DFT results

r2SCAN meta-GGA run on Zr2Mo2CrC5 in R3m, uniaxial strain ε = -1% along [0001] finished: unit cell dimension a = 3.175 Å, c lattice constant = 37.72 Å, D_calc = 7.358 g/cm^3, avg. NN distance r_NN = 2.196 Å, smallest first-neighbour distance of carbon = 2.129 Å, longest C–neighbour distance in the first coordination sphere = 2.312 Å
r2SCAN meta-GGA run on Hf3InO in Cmcm finished: unit cell dimension a = 3.264 Å, b = 11.49 Å, c lattice constant = 9.384 Å, D_calc = 12.57 g/cm^3, avg. NN distance r_NN = 2.385 Å, smallest first-neighbour distance of indium = 2.938 Å
r2SCAN meta-GGA run on CoPd2IrGe8 in C2, at 3 GPa finished: unit cell dimension a = 5.842 Å, b = 11.30 Å, c lattice constant = 5.779 Å, D_calc = 9.095 g/cm^3, avg. NN distance r_NN = 2.496 Å, smallest first-neighbour distance of iridium = 2.558 Å
r2SCAN meta-GGA run on TaPt6Sn in P4/mmm, (001)-plane biaxial strain: -4.5% finished: unit cell dimension a = 3.813 Å, c lattice constant = 8.474 Å, D_calc = 19.82 g/cm^3, avg. NN distance r_NN = 2.696 Å, smallest first-neighbour distance of tin = 2.696 Å, longest Sn–neighbour distance in the first coordination sphere = 2.935 Å
r2SCAN meta-GGA run on FeCo3Zn4 in P4/mmm finished: unit cell dimension a = 2.615 Å, c lattice constant = 14.34 Å, D_calc = 8.366 g/cm^3, avg. NN distance r_NN = 2.567 Å, smallest first-neighbour distance of zinc = 2.556 Å, longest Zn–neighbour distance in the first coordination sphere = 2.619 Å
r2SCAN meta-GGA run on Nb6ON5 in I4/mmm finished: unit cell dimension a = 6.061 Å, c lattice constant = 8.296 Å, D_calc = 7.012 g/cm^3, avg. NN distance r_NN = 2.097 Å
HSE06 hybrid DFT run on Cd4OS3 in Pmn2_1, uniaxial strain ε = +3% along [100] finished: unit cell dimension a = 8.304 Å, b = 6.881 Å, c lattice constant = 6.473 Å, D_calc = 5.045 g/cm^3, avg. NN distance r_NN = 2.346 Å, smallest first-neighbour distance of oxygen = 2.226 Å
DFT (PBEsol) run on MnFe4Co2Pd in I4/mmm finished: unit cell dimension a = 5.734 Å, c lattice constant = 5.727 Å, D_calc = 8.865 g/cm^3, avg. NN distance r_NN = 2.482 Å
r2SCAN+D3(BJ) run on Pt3SeS3Te2 in P3m1, P3m1 ordering, 33% unlike pairs finished: unit cell dimension a = 3.759 Å, c lattice constant = 15.04 Å, D_calc = 9.166 g/cm^3, avg. NN distance r_NN = 2.511 Å
rVV10 run on C4Te6 in P2_1/c, at 8 GPa finished: unit cell dimension a = 6.029 Å, b = 7.068 Å, c lattice constant = 10.75 Å, D_calc = 6.262 g/cm^3, ΔV/V = -21.19 %
r2SCAN meta-GGA run on CaAg6Ge2 in P4/mmm, (001)-plane biaxial strain: +1% finished: unit cell dimension a = 4.395 Å, c lattice constant = 8.966 Å, D_calc = 7.981 g/cm^3, avg. NN distance r_NN = 2.710 Å, smallest first-neighbour distance of silver = 2.621 Å, longest Ag–neighbour distance in the first coordination sphere = 3.275 Å
r2SCAN+D3(BJ) run on Nb2CSTe in P3m1 finished: unit cell dimension a = 3.331 Å, c lattice constant = 9.125 Å, D_calc = 6.769 g/cm^3, avg. NN distance r_NN = 2.406 Å
r2SCAN meta-GGA run on Sr2Ca2Bi2Se in I4/mmm finished: unit cell dimension a = 5.364 Å, c lattice constant = 17.51 Å, D_calc = 4.959 g/cm^3, avg. NN distance r_NN = 2.998 Å, smallest first-neighbour distance of strontium = 3.103 Å, longest Sr–neighbour distance in the first coordination sphere = 3.367 Å
r2SCAN+D3(BJ) run on C2I4O2Pt2 in C2/c, at 4 GPa finished: unit cell dimension a = 9.938 Å, b = 8.321 Å, c lattice constant = 12.09 Å, D_calc = 6.753 g/cm^3, avg. NN distance r_NN = 1.872 Å, smallest first-neighbour distance of iodine = 2.614 Å
r2SCAN meta-GGA run on AuAlTeSe in P4mm, at 4 GPa finished: unit cell dimension a = 3.901 Å, c lattice constant = 11.20 Å, D_calc = 8.387 g/cm^3, avg. NN distance r_NN = 2.632 Å, smallest first-neighbour distance of gold = 2.758 Å, longest Au–neighbour distance in the first coordination sphere = 3.037 Å
r2SCAN meta-GGA run on diamond cubic Si in Fd-3m finished: unit cell dimension a = 5.440 Å, D_calc = 2.318 g/cm^3, avg. NN distance r_NN = 2.356 Å [observed: a = 5.431 Å (face-centred cubic), density 2.3 g/cm³ (bulk)]